With hybrid DFT (HSE06), we obtain for a defect pair of a Si-site vacancy and Mg on the Si site in 4H-silicon carbide (on two quasi-cubic Si lattice sites, total spin moment 0 μB in the 0 charge state and 1 μB in the -1 charge state, a metastable rather than ground state in the -1 charge state) (remark: the same atoms are lower as another defect; the spin is unsure; may be a broken-symmetry spin state; such energies were too low in their lab check) a vertical luminescence energy for conduction-band electron capture, initial defect charge 0 of 1.14 eV, an E_abs for electron photoemission to the conduction band from q = -1 (vertical) of 1.91 eV, an E_em for hole capture at q = -1 (vertical, if radiative) of 1.23 eV and a vertical photoionization energy for hole emission from charge state 0 of 2.00 eV.
With DFT (r2SCAN), we obtain for an O interstitial in monoclinic gallium oxide (total magnetization (μB): 1 for q = +1, 0 for q = 0) (remark: such energies were too low in their lab check) a vertical luminescence energy for conduction-band electron capture, initial defect charge +1 of 0.87 eV.